With r²SCAN, we obtain for Sr$_{2}$Rh$_{4}$NiP$_{3}$ (P$\bar{4}$m2, #115) a net magnetization of 0.08 Bohr magnetons per atom. Calculations on Hg$_{3}$Zn$_{3}$SSe$_{5}$ (P3m1, #156) with MACE-MPA-0 (machine-learned potential) yield a ΔE$_{f}$ of -0.43 eV atom⁻¹.